Simulation summary

RPBE//r²SCAN+rVV10 predicts that the etch step *NbBr2 + *Br → NbBr3(g) (the Nb is an adatom, and takes Br from the terrace) on Nb(110) with a terrace Br coverage of 0.8 nm⁻² (simulation cell with a 1.23 nm² cross-section parallel to the surface) (remark: not checked against measurements; a higher saddle may lie on the way; the open-shell product is less sure) has an overall activation barrier including product desorption (maximum energy increase from any state to a subsequent one) of 4.25 eV. rev-vdW-DF2//r²SCAN+rVV10 gives hydroxylated monoclinic ZrO2(001), with 7.5 bridging OH per nm², after replacing 3.7 OH per nm² by F (1.07 nm² cell) a shift of the vacuum level from the unmodified surface, relative to the potential deep in the slab of 0.71 eV. DD-RSH-CAM gives the Br_Sb defect in GaSb (remark: an unsure finite-size correction; spin-orbit coupling matters here, and is left out) a (+1/+2) thermodynamic transition level above the valence band edge of 0.52 eV and a (+1/+2) thermodynamic transition level below the conduction band edge of 0.50 eV. HSE06 on r²SCAN geometries predicts that an H atom (of a hydroxyl; nearest O at 0.996 and 1.60 Å; its O has Ga at 1.87 Å (which has 4 O), In at 2.16 Å (5 O)) at interstitial H (charge +1; as a hydroxyl; nearest metals Ga at 2.3 Å, Ga at 2.5 Å, In at 2.7 Å, In at 2.8 Å and Ga at 3.3 Å) in amorphous In-Ga oxide (In:Ga = 1:1) (remark: such values missed their lab check, which had only other elements; a learned potential made the glass; includes a lasting rearrangement of the glass) has a C_Q(²H) of 0.199 MHz and a quadrupole asymmetry parameter η of 0.10. binary-encounter-Bethe (BEB) theory on G0W0 levels//ωB97X-D3(BJ) gives gaseous P(vinyl)3 (name: trivinylphosphine) (remark: this method missed its lab check) a maximum total electron ionization cross section σ_max of 19.7 Å². optB86b-vdW on r²SCAN geometries predicts that dissolved Cd in TiSi2 (space group Cmcm) (rich limits set by the pure elements or spontaneous vacancies, ignoring other compounds) (remark: not checked against measurements) has an equilibrium activation energy for diffusion by the interstitial mechanism, relative to its most stable site (Ti-rich limit) of 6.47 eV and an equilibrium activation energy for diffusion by the interstitial mechanism, relative to its most stable site (Si-rich limit) of 5.62 eV. r2SCAN meta-GGA predicts that an ordered alloy with Sc on 1 of 8 Ga sites in GaN (space group P63mc) (wurtzite structure, neutral Ga7ScN8 cell of symmetry P3m1, in tension along [0001], other stresses relaxed) has a tensile Cauchy stress σ at a strain of 12.9% of 30.0 GPa, a tensile Cauchy stress σ at a strain of 13.3% of 30.1 GPa and a tensile Cauchy stress σ at a strain of 15% of 29.3 GPa. r2SCAN meta-GGA predicts that an In atom (with a share of the trapped electrons; neighbours O at 2.14, 2.20, 2.24 and 2.36 Å; H at 2.03 Å; nearest metal In at 2.89 Å; 1.85 Å from the defect) at an O vacancy with one H 2.6 Å away (charge -1; as H on metal; the missing O was bonded to 2 In and 2 Zn; the metals nearest to the vacant site are In at 1.6 Å, In at 1.9 Å, Zn at 2.6 Å, Zn at 2.7 Å and Zn at 2.9 Å) in amorphous InGaZnO_x (In/Ga/Zn molar ratio 5/1/6) (remark: not checked against measurements; a learned potential made the glass; it may ionize in a larger cell; metals trap two of the electrons, and in HSE06 such forms are almost never as stable as charge +1; without the cell's charged background, about 0.2 eV higher per unit of positive charge; with the core hole its sign may differ) has an initial-state chemical shift of the In 1s binding energy from its mean in the defect-free film of 0.25 eV and an In 1s BE shift (initial state only, same atom, defective minus pristine) of 0.09 eV. HSE06 hybrid DFT predicts that the Y_Hf–Hᵢ center in monoclinic HfO₂ (N↑ − N↓ equivalent to 1 μB at q = +1 and 0 μB at q = 0) (remark: such energies were too low in their lab check) has a vertical emission energy for recombination of a conduction band electron with the defect in charge state +1 of 4.13 eV. r²SCAN+rVV10 gives a surface Ni atom (bonded to 5 Si, and to Ta of the adsorbate; 0.2 Å below the adsorbate-free surface's top heavy atom) beside intact adsorbed TaF5 on pristine NiSi(010) in the Pnma setting with b as the smallest lattice parameter (0.89 nm⁻² coverage) (remark: the thin slab distorts; the surface is metastable, as it has a lower form; partly dissociated, with a bond stretched by over 18%; at best metastable, as a reacted form is lower) a Ni-Si bond length (min) of 2.27 Å, a distance from Ni to its farthest bonded Si neighbor of 2.47 Å and a bond length between surface Ni and adsorbate Ta of 2.53 Å. GGA-PBEsol gives the band of the scissor of CH2 bonded to two C (mixed with the bend of CH bonded to two C and Ir; C-C stretch of CH bonded to two C and Ir; 3 modes per cell) at the reacting site after the step O-H* + Ir(MeCp)(chd) → O-Ir(chd)* + MeCpH (chd = 1,3-cyclohexadiene) on α-cristobalite SiO2(101) with 4.9 single silanols per nm² (1.6 nm² cell) (remark: not checked against measurements; the product may have lower forms; rough, from few k-points) a per-cell infrared absorption intensity summed over x and y in the surface plane of 7.1 km/mol. r2SCAN meta-GGA gives the Al_Y–Oᵢ center in bixbyite Y₂O₃ (charge -2, C1 symmetry, local vibrational mode: the highest of 5, shared by the defect's O and Al) (remark: its lab check passed, but had no case like this) a harm. freq. of 787 cm-1 and a harmonic wavenumber after ¹⁶O → ¹⁸O isotopic substitution of the defect's oxygen of 757 cm-1. r2SCAN meta-GGA gives F trapped at a vacancy of B in ZrB2 (space group P6/mmm) (F next to 3 Zr and 4 B) a lowest of the three local vibrational mode energies of F (host atoms fixed) of 42 meV, a F vibrational energy ħω (middle of three modes, frozen host lattice) of 65 meV and a highest vibrational mode energy ħω of F (host atoms fixed) of 65 meV. r2SCAN meta-GGA predicts that an O atom (bonded to 1 In, 1 Ga and 1 Zn at 1.82 to 2.07 Å) in amorphous InGaZnO_x (In/Ga/Zn molar ratio 1/2/1) (no defects, quench #5) (remark: such values missed their lab check; a learned potential made the glass) has an electric quadrupole coupling constant C_Q of the O-17 nucleus of 5.82 MHz and a quadrupole asymmetry parameter η of 0.36. B2GP-PLYP-D3(BJ)//ωB97X-D3(BJ) predicts that gaseous MoCl5(NHtBu) (name: (tert-butylamido)pentachloromolybdenum) (remark: not checked against measurements; the neutral has a lower form; this method's vertical and adiabatic electronic energies are in an impossible order, so at least one is poor) has an adiabatic EA (anion relaxes to weakly associated fragments) of 4.74 eV. DFT-LDA predicts that the polar Pca2₁ phase of HfO₂ with 6.25 cat.% Sr and 6.25 cat.% W (zero external stress, one Hf₂₈Sr₂W₂O₆₄ SQS supercell, one domain, index 1 for the long axis and 3 for the polar axis, pointing along P relative to fluorite) (remark: not checked against measurements) has a piezoelectric constant e33 of -1.59 C m⁻², a piezoelectric constant e31 of -1.55 C m⁻², a piezoelectric constant e32 of -1.35 C m⁻², a piezoelectric constant e15 of -0.15 C m⁻² and a piezoelectric constant e24 of 0.74 C m⁻². r2SCAN meta-GGA gives an O vacancy holding two H (charge +2) in amorphous InGaZnO_x (In/Ga/Zn molar ratio 4/1/1) (remark: not checked against measurements; a learned potential made the glass; without the cell's charged background, about 0.2 eV higher per unit of positive charge; with the core hole its sign may differ; some sites aren't minima in HSE06; some sites include a lasting rearrangement of the glass) an initial-state O 1s ⟨EB(with defect) − EB(without defect)⟩ over the same non-OH O atoms within 4 Å of the defect (average of 7 sites) of 0.19 eV, a minimum over 7 defect sites of the mean initial-state O 1s core-level binding-energy shift of non-hydroxyl O atoms within 4 Å of the defect, relative to the same atoms without the defect of 0.09 eV and an initial-state O 1s binding energy shift (averaged over non-hydroxyl O within 4 Å of the defect, relative to the same atoms in the defect-free structure, maximum of 7 sites) of 0.24 eV. LAK on r²SCAN geometries predicts that an O atom (bonded to 3 In and 1 Zn; 2.80 Å from the defect) at interstitial H (charge -1; as a hydroxyl; nearest metals Zn at 2.5 Å, Zn at 2.6 Å, Zn at 2.7 Å, In at 2.9 Å and Zn at 3.2 Å) in amorphous In-Zn oxide (In:Zn = 1:1) (remark: such values missed their lab check; a learned potential made the glass; it may ionize in a larger cell; metals trap two of the electrons, and in HSE06 such forms are almost never as stable as charge +1) has an electric quadrupole coupling constant C_Q of the O-17 nucleus of 2.60 MHz. ωB97M-V/SMD//B3LYP-D4 predicts that the reaction of PO(OH)₂-OPO(OH)₂ (phosphosilicate glass model cluster) with H₃PO₄ in water to break the P–O bond (with 3 extra explicit water molecules and 1 M etchant, via an associative route other than the lowest route identified) (remark: this method missed its lab check) has a free energy of activation ΔG_act (25 °C, max. rise from reactants or any prior minimum) of 102.8 kJ/mol. HSE06 on r²SCAN geometries predicts that an In atom (bonded to 5 O; to 6 O without the defect; 3.93 Å from the defect) at an O vacancy holding two H (charge 0; as two H on metals; the missing O was bonded to 2 In and 2 Ga; nearest metals In at 1.9 Å, Ga at 2.1 Å, In at 2.1 Å, Ga at 2.9 Å and Ga at 3.4 Å) in non-crystalline In-Ga oxide of metal composition In:Ga = 2:1 (remark: such values missed their lab check, which had only other elements; a learned potential made the glass; includes a lasting rearrangement of the glass) has a nuclear quadrupole interaction constant C_Q(¹¹⁵In) of 257 MHz. r²SCAN ΔSCF on r²SCAN+rVV10 geometries gives a surface Si atom (bonded to 2 Si and Ge, and to C of the adsorbate; 0.4 Å below the adsorbate-free surface's top heavy atom) beside reacted Pt(MeCp)Me3 (split into C8H13Pt (on Ge and Si) and CH3 (on Si)) on Si₀.₅Ge₀.₅(100)-p(2×2) (clean, asymmetric-dimer model) (0.82 nm⁻² coverage) (remark: its lab check passed, but had no case like this; one random arrangement of the alloy; other products may be lower) a Si 2p3/2 binding energy (referenced to the vacuum level of the adsorbate-free surface, calibrated to one measured line) of 104.07 eV, a Si 2p3/2 BE shift from the substrate signal of -0.14 eV, a Si 2p3/2 XPS shift due to initial-state effects, measured from the substrate's own peak of -0.31 eV and a ΔBE_final(Si 2p3/2) vs. substrate peak of 0.17 eV. rev-vdW-DF2 gives SiF₃I adsorbed on a Si-terminated ZrSi₂(021) slab (axes c < a < b) an adsorption-induced change in zero-point energy of 0.01 eV, a net Bader charge of the adsorbate of -0.09 e, a Δφ on adsorption at 0.92 nm² per adsorbate of -0.05 eV and a wavenumber of the stiffest harmonic adsorbate mode of 938 cm-1. r²SCAN ΔSCF on r²SCAN+rVV10 geometries gives a surface Rh atom (bonded to 9 Rh, and to Cl of the adsorbate; level with the adsorbate-free surface's top heavy atom; one of 4 alike) beside the adsorbed product of the step TaCl5 → TaCl4* + Cl* on bare Rh(111) surface (1.01 nm⁻² coverage) (remark: its lab check passed, but had no case like this; the product may have lower forms) an EB(Rh 3d5/2) (EF = 0, calibrated to one experimental line) of 306.88 eV, a Rh 3d5/2 BE shift from the substrate signal of -0.34 eV, a Rh 3d5/2 XPS shift due to initial-state effects, measured from the substrate's own peak of -0.40 eV and a ΔBE_final(Rh 3d5/2) vs. substrate peak of 0.06 eV. optB86b-vdW on r²SCAN geometries gives Mo migration by the vacancy mechanism in ZrC (space group Fm-3m) (on Zr's site, paired with a vacancy of Zr, rich limits set by the pure elements or spontaneous vacancies, ignoring other compounds) (remark: the same calculation in r2SCAN missed its lab check; a lower path may be missing; diffusion in real samples may be far faster) an activation energy of diffusion with equilibrium vacancies, Zr-rich of 12.49 eV and an activation energy of diffusion with equilibrium vacancies, C-rich of 11.30 eV.